Computed values

formula & system & functional & remark & iridium 4f7/2 electron binding energy below the Fermi level after calibration against a single experimental peak [eV] & Ir 4f7/2 relative binding energy (substrate line set to zero) [eV] \\
\hline
bare Ir(111) & surface Ir atom (bonded to 9 Ir, and to 2 C of the adsorbate; level with the adsorbate-free surface's top heavy atom; one of 3 alike) beside reacted Ru(EtCp)2 (split into C14H17Ru (on Ir) and H (on Ir)), coverage 0.98 per nm² & PBEsol ΔSCF on r2SCAN+rVV10 geometries & its lab check passed, but had no case like this; other products may be lower & 60.64 & -0.17 \\